Calculated properties

Cl atom transfer from adsorbed SiCl3I to the Si-terminated C54-TiSi2(111) surface, leaving SiCl2I* was studied in harmonic transition-state theory on r2SCAN+rVV10//rev-vdW-DF2 (remark: the same calculation in rev-vdW-DF2 missed its lab check on barriers), where its log10 kf(200 °C) in s⁻¹ equals 6.0, its log10 kf(300 °C) in s⁻¹ equals 7.1, its log10 kf(400 °C) in s⁻¹ equals 7.9, its log10 of the reverse reaction rate per site in s⁻¹ at unit coverages and 300 °C equals 0.2 and its log10 of the reaction probability per incident gas molecule at 300 °C equals -5.9.
Within harmonic transition-state theory on optB88-vdW//rev-vdW-DF2, Ni–ligand bond breaking in Ni(CH3N(CH3)CH2CHN(CH3)CH3)Cl2* to produce NiCl2* + CH3N(CH3)CH2CHN(CH3)CH3* on the Al/Ni-terminated NiAl(110) slab (remark: the same calculation in rev-vdW-DF2 missed its lab check on barriers; the barrier may be far too high, as the path may not begin at the reactant's lowest pose) is found to have a log10 kf(200 °C) in s⁻¹ of 1.8, a log10 kf(300 °C) in s⁻¹ of 4.0, a log10 kf(400 °C) in s⁻¹ of 5.5 and a log10 of the reverse reaction rate per site in s⁻¹ at unit coverages and 300 °C of 3.5.
Within harmonic transition-state theory on RPBE//rev-vdW-DF2, the Cl-transfer step from adsorbed MoO2Cl2 to the Mo(110) surface, MoO2Cl2* → MoO2Cl* + Cl* (remark: it probably has a faster way to split) is found to have a log10 kf(200 °C) in s⁻¹ of 7.5, a log10 kf(300 °C) in s⁻¹ of 8.4, a log10 kf(400 °C) in s⁻¹ of 9.0, a log10 of the reverse reaction rate per site in s⁻¹ at unit coverages and 300 °C of 4.2 and a log10 of the reaction probability per incident gas molecule at 300 °C of 0.0.
Within harmonic transition-state theory on optB88-vdW//rev-vdW-DF2, Ta(CH3O)2(NH3)* → Ta(CH3OH)(CH3O)(NH2)* on the N-terminated ε-TaN(10-11) surface (remark: the same calculation in rev-vdW-DF2 missed its lab check on barriers) is found to have a log10 kf(200 °C) in s⁻¹ of 0.4, a log10 kf(300 °C) in s⁻¹ of 2.5, a log10 kf(400 °C) in s⁻¹ of 4.0 and a log10 of the reverse rate constant in s⁻¹ at 300 °C of 6.4.
the bond-breaking step that turns adsorbed AlCl3 into adsorbed AlCl2 plus chlorine adatom on Al/Ir-terminated IrAl(110) was studied in harmonic transition-state theory on r2SCAN+rVV10//rev-vdW-DF2 (remark: the same calculation in rev-vdW-DF2 missed its lab check on barriers; the saddle is mainly another motion than the bond's breaking), where its log10 kf(200 °C) in s⁻¹ equals 11.1, its log10 kf(300 °C) in s⁻¹ equals 11.4, its log10 kf(400 °C) in s⁻¹ equals 11.6, its log10 of the reverse reaction rate per site in s⁻¹ at unit coverages and 300 °C equals 10.7 and its log10 of the reaction probability per incident gas molecule at 300 °C equals 0.0.
Within harmonic transition-state theory on r2SCAN+rVV10//rev-vdW-DF2, the reaction cyclo[CCHCHCHCHCH]* → cyclo[CCCHCHCHCH]* + H* on Ir(111) (remark: the same calculation in rev-vdW-DF2 missed its lab check on barriers) is found to have a log10 kf(200 °C) in s⁻¹ of 2.1, a log10 kf(300 °C) in s⁻¹ of 4.2, a log10 kf(400 °C) in s⁻¹ of 5.7 and a log10 of the reverse reaction rate per site in s⁻¹ at unit coverages and 300 °C of 5.1.
the O-transfer step from adsorbed CH3C(N)CH2O to the Cu(111) surface, CH3C(N)CH2O* → CH3C(CH2)N* + O* was studied in harmonic transition-state theory on optB88-vdW//rev-vdW-DF2 (remark: the same calculation in rev-vdW-DF2 missed its lab check on barriers), where its log10 kf(200 °C) in s⁻¹ equals 1.1, its log10 kf(300 °C) in s⁻¹ equals 3.1, its log10 kf(400 °C) in s⁻¹ equals 4.5 and its log10 of the reverse reaction rate per site in s⁻¹ at unit coverages and 300 °C equals 8.0.
Within harmonic transition-state theory on RPBE//rev-vdW-DF2, the reaction PFO* → PF* + O* on Rh(111) is found to have a log10 kf(200 °C) in s⁻¹ of -2.2, a log10 kf(300 °C) in s⁻¹ of 0.4, a log10 kf(400 °C) in s⁻¹ of 2.3 and a log10 of the reverse reaction rate per site in s⁻¹ at unit coverages and 300 °C of 2.0.
the formation of AlH* and N(CH3)3* from AlH(N(CH3)3)* on the Al3Ta(110) surface terminated by Al atoms was studied in harmonic transition-state theory on rev-vdW-DF2 (remark: this method missed its lab check on barriers), where its log10 kf(200 °C) in s⁻¹ equals 6.2, its log10 kf(300 °C) in s⁻¹ equals 7.5, its log10 kf(400 °C) in s⁻¹ equals 8.4 and its log10 of the reverse reaction rate per site in s⁻¹ at unit coverages and 300 °C equals 8.1.
Within harmonic transition-state theory on RPBE//rev-vdW-DF2, the reaction Ti(CH3)2Cp2* + H* → Ti(CH3)Cp2* + CH4* on Al-terminated Al3Ti(110) is found to have a log10 of the forward rate coefficient in s⁻¹ per surface site at 200 °C, for unit coverages of the reactants of 0.6, a log10 of the forward rate coefficient in s⁻¹ per surface site at 300 °C, for unit coverages of the reactants of 2.9, a log10 of the forward rate coefficient in s⁻¹ per surface site at 400 °C, for unit coverages of the reactants of 4.5 and a log10 of the reverse reaction rate per site in s⁻¹ at unit coverages and 300 °C of -4.5.
CH2CH* + O* -> CH2C* + OH* on Ru (0001) was studied in harmonic transition-state theory on RPBE//rev-vdW-DF2, where its log10 of the forward rate coefficient in s⁻¹ per surface site at 200 °C, for unit coverages of the reactants equals 0.6, its log10 of the forward rate coefficient in s⁻¹ per surface site at 300 °C, for unit coverages of the reactants equals 2.8, its log10 of the forward rate coefficient in s⁻¹ per surface site at 400 °C, for unit coverages of the reactants equals 4.4 and its log10 of the reverse reaction rate per site in s⁻¹ at unit coverages and 300 °C equals 4.1.
Within harmonic transition-state theory on rev-vdW-DF2, the surface reaction Rh(CH2CHCH2)* → Rh(CH2CHCH)* + H* on the Si-terminated MnP-type RhSi(011) surface (axes b < a < c) (remark: this method missed its lab check on barriers; the barrier may be too low, as DFT didn't follow the whole path) is found to have a log10 kf(200 °C) in s⁻¹ of 1.1, a log10 kf(300 °C) in s⁻¹ of 3.1, a log10 kf(400 °C) in s⁻¹ of 4.5 and a log10 of the reverse reaction rate per site in s⁻¹ at unit coverages and 300 °C of 8.5.